DFT results

At the DFT (r2SCAN) level, As<sub>4</sub>Ga<sub>2</sub>SiZn (102) [I-42m] (remark: on (102), next to As and Ga) shows an activation barrier E<sub>a</sub> for H<sub>2</sub>(ads) dissociation calculated with the r2SCAN functional of 0.60 eV, a r²SCAN barrier height E<sub>b</sub> for dissociative chemisorption of gaseous H<sub>2</sub> of 0.544 eV, a DFT-r2SCAN energy of side-by-side H<sub>2</sub> dissociation products of -0.33 eV and a DFT-r2SCAN transition-state energy for bond cleavage in H<sub>2</sub> of 0.54 eV.
At the r²SCAN+rVV10 level, Bi<sub>3</sub>S<sub>6</sub>Sb (10-2) [P2<sub>1</sub>/m] shows an ionization potential (IP) of 5.47 eV.
According to DFT (r2SCAN), o-CsCu<sub>5</sub>S<sub>3</sub> has an E<sub>form</sub> of -0.48 eV atom⁻¹.
At the vdW-DF-cx level, 1T'-TaTe<sub>2</sub> shows a mass per unit volume of 9.41 g/cm3, an energy relative to the most stable decomposition products of -39 meV per atom and a Fermi-level density of states of 0.35 per eV per atom. In the lab, it shows a density of 9.4 g/cm³ (monoclinic, 298 K).
According to DFT (r2SCAN), CaFe<sub>4</sub>Mn<sub>4</sub>O<sub>24</sub>Sr<sub>7</sub> [R3m] has a largest atomic magnetic moment of 3.19 Bohr magnetons, a μ_0M_s of 0.58 T, an absolute value of the spin polarization at E<sub>F</sub> of 100 % and an energy change from FM to the most stable non-FM ordering of -33 meV per magnetic atom.
At the hybrid DFT (HSE06) level, chalcopyrite CuInTe<sub>2</sub> shows a computed band gap E<sub>g</sub> of 1.02 eV. When it is measured, the band gap is 1.01 eV (chalcopyrite).
At the DFT (r2SCAN) level, AlCFe<sub>3</sub> [R-3m] shows an E<sub>form</sub> of -0.03 eV atom⁻¹.
According to hybrid DFT (HSE06), double perovskite Ba<sub>2</sub>MnMoO<sub>6</sub> has an E<sub>form</sub> of -2.50 eV atom⁻¹.
According to DFT (r2SCAN), FeRh<sub>4</sub>Si<sub>2</sub> (011) [Pnma] has a surface energy of 2.20 J/m2.
At the the study of doping limits (r²SCAN, against HSE06's band edges) level, BeCdSb<sub>4</sub>Si<sub>2</sub> [I-4] shows an E<sub>C</sub> − E<sub>F</sub> at the n-type doping limit of 0.476 eV and a p-type Fermi-level pinning energy above the valence-band maximum of 0.00 eV.
According to r²SCAN+DMFT at 600 K with a fixed double counting, AlFeGa<sub>4</sub> [I4/mcm] (double counting: fixed, kelvin: 600) has a magnetic-ion share of the DMFT DOS at the gap edge where that share is smaller (0 if gapless or if a wide band sets the gap) of 0.00 %.
According to r²SCAN+rVV10, Cu2HgIn2S5 [Cm] has an equilibrium crystal shape (ECS) elongation of 1.08, an ECS flatness of 1.147, a mean surface energy of the equilibrium morphology of 0.62 J/m2, an energy of formation for a particle 5 nanometres in size of -0.431 eV atom⁻¹ and a Wadell sphericity of the Wulff polyhedron of 0.93.
According to DFT (r2SCAN), Bi6CoO12 [P-1] has a largest atomic magnetic moment of 2.03 Bohr magnetons, a μ_0M_s of 0.00 T and an energy change from FM to the most stable non-FM ordering of -4 meV per magnetic atom.
According to G0W0 with spin-orbit coupling, HgO<sub>6</sub>Pb<sub>2</sub>S [P-1] has a computed band gap E<sub>g</sub> of 4.54 eV.
At the DFT (r2SCAN) level, O<sub>3</sub>W [P2<sub>1</sub>/c] shows a net magnetic moment μ of 0.00 μB per atom.
According to DFT (r2SCAN), Al<sub>24</sub>O<sub>48</sub>SSe<sub>3</sub>Sr<sub>16</sub> [F-43m] has an E<sub>form</sub> of -3.24 eV atom⁻¹.
At the DFT (r2SCAN) level, Ca<sub>6</sub>Pd<sub>5</sub> [C2/m] shows a mass per unit volume of 4.71 g/cm3, an energy relative to the most stable decomposition products of 23 meV per atom, a cohesive energy of 3.62 eV atom⁻¹ and a Fermi-level density of states of 0.39 per eV per atom.
At the DFT (r2SCAN) level, MoN<sub>2</sub>Ti [P6<sub>3</sub>/mmc] shows a mass per unit volume of 7.33 g/cm3, an energy relative to the most stable decomposition products of 201 meV per atom, a cohesive energy of 6.01 eV atom⁻¹ and a Fermi-level density of states of 0.69 per eV per atom.
At the the study of a defect (r²SCAN, against HSE06's band edges) level, H at an interstitial site (H<sub>i</sub>) in Ag<sub>2</sub>GeS<sub>3</sub> [Cmc2<sub>1</sub>] shows a ΔE<sub>f</sub> of the defect at midgap under optimal growth conditions for its formation of 1.07 eV.
According to r²SCAN+rVV10, Y3GaO [Cmcm] has a mass per unit volume of 5.61 g/cm3, an energy relative to the most stable decomposition products of 21 meV per atom, a cohesive energy of 5.40 eV atom⁻¹ and a Fermi-level density of states of 0.49 per eV per atom.
According to DFT (r2SCAN), Nb3Si2 [P4/mbm] has an E<sub>form</sub> of -0.70 eV atom⁻¹.
At the DFT (r2SCAN) level, interstitial He in Sc2Tc3Si4 [P21/c] shows a change in total magnetization of the cell upon insertion of one He atom of 0.00 Bohr magnetons.
At the DFT (r2SCAN) level, Ge<sub>5</sub>N<sub>2</sub>Sr<sub>6</sub> [Pmmn] shows an incompressibility of 49 GPa.
At the DFT (r2SCAN) level, Ru<sub>5</sub>Si<sub>3</sub> (041) [Pbam] shows a surface energy of 2.18 J/m2.